Task: estimate the BEEF-vdW result for the (100) surface of TiV2Mn in Immm (4.4 Å film) (remark: doubtful: it includes the strain energy of another functional's geometry).
Answer: surface energy per unit area 2.54 J/m2

Task: estimate the r2SCAN+SOC result for the (100) surface of Cs2IrCl4Br2 in I4/mmm (3.7 Å film) (remark: doubtful).
Answer: surface energy per unit area 0.15 J/m2

Q: What does DFT (PBEsol) give for the (11-20) surface of TlTaF6 in R-3m (7.8 Å film)?
A: The surface energy per unit area is 0.05 J/m2.

Q: What does DFT (r2SCAN) give for a Pd<sub>2</sub>InSb(001) slab in P2<sub>1</sub>/c (thickness t = 15.4 Å)?
A: The surface energy per unit area is 1.23 J/m2.